compound & system & theory & remark & quadrupole coupling C_Q of ¹⁷O [MHz] \\
\hline
amorphous In-Ga oxide (In:Ga = 1:2) & O atom (bonded to 2 In and 2 Ga; 2.55 Å from the defect) at an O vacancy (charge +2; the missing O was bonded to 1 In and 2 Ga; nearest metals Ga at 2.1 Å, Ga at 2.4 Å, Ga at 2.8 Å, In at 3.2 Å and Ga at 3.4 Å) & HSE06 on r²SCAN geometries & such values missed their lab check; a learned potential made the glass; includes a lasting rearrangement of the glass & -3.71 \\